Computed values

Q: What does PBEsol give for Ga₂Ni₂Ge (P3̄m1)?
A: The enthalpy of formation is -0.37 eV atom⁻¹.

Q: What does r2SCAN give for CuKO (I4/mmm)?
A: The enthalpy of formation is -1.10 eV atom⁻¹.

Q: What does r2SCAN give for Ni₄TmAs₂ (P4₂/mnm)?
A: The enthalpy of formation is -0.66 eV atom⁻¹.

Task: estimate the r2SCAN0 result for Sr7Zr8Sb(BO3)16 (P1).
Answer: enthalpy of formation -3.13 eV atom⁻¹